Computed values

At the PBE+D3 level, Cs2LiBiBr6 [Fm-3m, cubic] (uniaxially strained by +1% along [111], zero transverse strain) (remark: doubtful) shows a conduction-band effective mass of 0.49 m_0.
According to PBEsol, ordered LiTa0.5Nb0.5O3 [R3, rhombohedral] (biaxially strained by +2.25% in the (11-20) plane) has a conduction-band effective mass of 0.96 m_0.
According to r2SCAN+rVV10, Ga5AlP6 [R3, rhombohedral] (remark: doubtful) has a conduction-band effective mass of 0.33 m_0.
According to PBE, zabuyelite (Li2CO3) [C2/c] (-2.25% biaxial strain in the (100) plane, other dimensions held) has a conduction-band effective mass of 1.84 m_0.
At the PBEsol level, K3NbO8 [I-42m, tetragonal] shows a conduction-band effective mass of 2.25 m_0.
At the PBEsol level, strontium orthovanadate [R-3m, rhombohedral] shows a conduction-band effective mass of 1.99 m_0.
According to PBEsol+SOC, La2PbHfO6 [R-3, rhombohedral] (under 3 GPa) has a conduction-band effective mass of 1.65 m_0.
According to PBE, AgCl [P63mc] has a conduction-band effective mass of 0.30 m_0. Experimentally, AgCl (Fm-3m) has an electron mass of 0.43 m_e (polaron).
At the PBEsol level, Ba2SnTiO6 [Fm-3m, cubic] (uniaxially strained by -3% along [110], zero transverse strain) (remark: doubtful) shows a conduction-band effective mass of 0.72 m_0.
At the PBE level, ZrWO5 [I4mm, tetragonal] shows a conduction-band effective mass of 0.45 m_0.
According to PBE, ScLuAl2O6 [I-42m, tetragonal] has a conduction-band effective mass of 1.31 m_0.
At the GLLB-SC level, Mg2Zn2S3Se [Amm2] (+2% biaxial strain in the (100) plane) shows a conduction-band effective mass of 0.23 m_0.
According to PBE, ordered MgSn0.5Si0.5N2 [C2, monoclinic] has a conduction-band effective mass of 0.25 m_0.
According to LDA, ZnCdAl4O8 [F-43m] has a conduction-band effective mass of 0.33 m_0.
According to PBEsol, a sheet of ZrSSe (using the SnSSe cell parameters) has a conduction-band effective mass of 0.44 m_0.
At the r2SCAN+rVV10 level, K2CuCl4 [P4/mmm, tetragonal] (remark: not the ground state; doubtful) shows a conduction-band effective mass of 1.45 m_0.
At the PBEsol+D3(BJ) level, Ga3Al3P4As2 [Pmm2] (remark: doubtful) shows a conduction-band effective mass of 0.33 m_0.
According to GFN1-xTB (tight binding), ordered WS0.25Se1.75 [P3m1, trigonal] (biaxially strained by +1.2% in the (0001) plane) has a conduction-band effective mass of 0.64 m_0.
According to PBE, SrAl2HfO6 [P4/mmm, tetragonal] (under 1.5 GPa) has a conduction-band effective mass of 0.59 m_0.
According to PBEsol, a sheet of ordered Hf0.5Zr0.5PCl (remark: doubtful) has a conduction-band effective mass of 1.86 m_0.
According to PBEsol, ordered Ge1.5Si1.5N4 [Pm, monoclinic] (uniaxially strained by -2% along [001]) has a conduction-band effective mass of 0.36 m_0.
According to PBE, Ge5SiN8 [F-43m] has a conduction-band effective mass of 0.39 m_0.
According to LDA, ordered Mg0.25Zn0.75O [P3m1, trigonal] (biaxially strained by -1% in the (0001) plane) has a conduction-band effective mass of 0.20 m_0.
At the r2SCAN level, LuVS4 [I41/amd, tetragonal] (uniaxially strained by -3% along [110]) shows a conduction-band effective mass of 0.61 m_0.
At the GLLB-SC level, ordered ZnSn0.5Ge0.5O3 [R3, rhombohedral] (biaxially strained by +1.5% in the (0001) plane) shows a conduction-band effective mass of 0.25 m_0.
At the PBEsol level, In2GeSiO7 [Cm, monoclinic] (uniaxially strained by +1.5% along [100], zero transverse strain) shows a conduction-band effective mass of 0.29 m_0.
According to PBEsol, SC16 aluminum arsenide has a conduction-band effective mass of 0.04 m_0. In the lab, AlAs (zincblende, F-43m) shows an electron mass of 0.35 m_e (300 K).
At the PBE level, ordered Ga0.5Al0.5P0.5Sb0.5 [Pmm2, orthorhombic] (remark: doubtful: the gap is so narrow that the bands may be inverted) shows a conduction-band effective mass of 0.15 m_0.
According to PBEsol, KScHf2O6 [Amm2] (remark: doubtful) has a conduction-band effective mass of 1.78 m_0.
According to LAK, cubic perovskite SZO (under 7.5 GPa) has a conduction-band effective mass of 0.51 m_0.
According to r2SCAN, InP3O9 [Cc] has a conduction-band effective mass of 0.59 m_0.
According to LDA, Sb4GaVO10 [Cm] (remark: doubtful) has a conduction-band effective mass of 2.96 m_0.